A neutral Si vacancy in orthorhombic silicon(IV) selenide (Ibam) (supercell of 36 atoms) was studied in PBE+D3(BJ), where its calculated widest gap near the Fermi level equals 1.248 eV and its calculated gap between filled and empty levels equals 1.248 eV. Measurements on undoped SiSe2 (phase not stated) find a band gap of 2.4 eV.

the ST12 germanium (0 0 1) surface (H-passivated thin film, t = 8.9 Å) was studied in r2SCAN, where its electron affinity equals 3.7 eV.